crystal; symmetry; theory; enthalpy of formation [eV atom⁻¹]
rhombohedral LaMgPS; R-3m, rhombohedral; PBEsol; -1.43
SrSnSe2; Pmc21; WC; -1.26
TaRh2; Cmmm; RPA@r2SCAN; -0.60
orthorhombic Ru4O5; Cmcm, orthorhombic; r2SCAN; -0.45